{"compound": "Cs2NiO2", "space_group": "I4/mmm", "method": "r²SCAN+rVV10", "bulk modulus [GPa]": 29}
{"compound": "Na6Ag4Mg5Si5O20", "space_group": "Pc", "system": "ion: Mn2+", "method": "r²SCAN+U, scaled to measurement", "energy of Mn²⁺'s emission from r2SCAN+U [eV]": 2.46}
{"compound": "Zn2Ga7As9", "space_group": "Imm2", "method": "DFT-r2SCAN", "formation energy [eV per atom]": -0.36}
{"compound": "MgZnSe2(010) slab", "space_group": "Pna21", "method": "r²SCAN+rVV10", "surface energy [J/m²]": 0.54}
{"compound": "KHg4Ga5Se6S6", "space_group": "P1", "method": "DFT-r2SCAN", "volume [Å³ per atom]": 25.5}
{"compound": "CsC7Bi3", "space_group": "Pc", "method": "DFT-r2SCAN", "net magnetic moment [μB per atom]": 0.00}
{"compound": "MgS", "space_group": "P63/mmc", "method": "DFT-r2SCAN", "calculated band gap [eV]": 3.74}
{"compound": "Zr3TiN5", "space_group": "Cm", "method": "DFT-r2SCAN", "mean surface energy of the equilibrium shape [J/m²]": 1.34, "share of the equilibrium shape on its main form of face [%]": 53, "flatness of the equilibrium shape": 1.09, "elongation of the equilibrium shape": 1.07, "sphericity of the equilibrium shape": 0.85, "formation energy of a 5 nm particle [eV per atom]": -1.642}
{"compound": "Ba7Ca16CdBr48", "space_group": "Cm", "method": "r²SCAN0", "formation energy [eV per atom]": -2.39}
{"compound": "Ca2MgSnTe4", "space_group": "R-3m", "method": "G0W0 with spin-orbit coupling", "calculated band gap [eV]": 2.01}
{"compound": "NiPdSi2(011) slab", "space_group": "P21/m", "system": "non-spin-polarized", "method": "DFT-r2SCAN", "work function [eV]": 4.76}
{"compound": "Na5In2Ga3O10", "space_group": "P-1", "method": "r²SCAN+rVV10", "density [g/cm³]": 5.41, "energy above competing phases [meV/atom]": 25, "cohesive energy [eV/atom]": 4.43}
{"compound": "Ag2WTe4", "space_group": "I-42m", "method": "HSE06 with spin-orbit coupling", "calculated band gap [eV]": 0.85}
{"compound": "ReTcTe4", "space_group": "P-1", "method": "vdW-DF-cx", "net magnetic moment [μB per atom]": 0.00}
{"compound": "Ac3Cu4Ge4", "space_group": "Immm", "system": "(114) surface", "method": "DFT-r2SCAN", "work function [eV]": 3.52}
{"compound": "Sr14Mg27Sb28", "space_group": "P3", "method": "DFT-r2SCAN", "net magnetic moment [μB per atom]": 0.00}
{"compound": "NiPtP4(001) slab", "space_group": "P21/c", "system": "slab: large", "method": "the study of adsorption in HSE06+D4 (starting from r²SCAN+rVV10's structures)", "adsorption energy of CO by HSE06+D4 [eV]": -0.67}
{"compound": "C3S2", "space_group": "Cmce", "method": "r²SCAN+rVV10", "volume [Å³ per atom]": 20.5}
{"compound": "HfTiWC3", "space_group": "Imm2", "method": "DFT-r2SCAN", "volume [Å³ per atom]": 10.9}
{"compound": "Zr15Ni16Sn16Sb", "space_group": "I-43m", "method": "DFT-r2SCAN", "shear modulus [GPa]": 78, "Young's modulus [GPa]": 194}
{"compound": "LaAsS", "space_group": "P21/m", "method": "r²SCAN+rVV10", "volume [Å³ per atom]": 23.9}
{"compound": "Dy2NF2", "space_group": "P-3m1", "method": "r²SCAN+rVV10", "volume [Å³ per atom]": 13.7}
{"compound": "CsAl3Sb2Te2", "space_group": "P42/mmc", "method": "DFT-HSE06", "calculated band gap [eV]": 1.74}
{"compound": "HfTiO4", "space_group": "C2/c", "method": "DFT-HSE06", "calculated least direct gap [eV]": 4.90}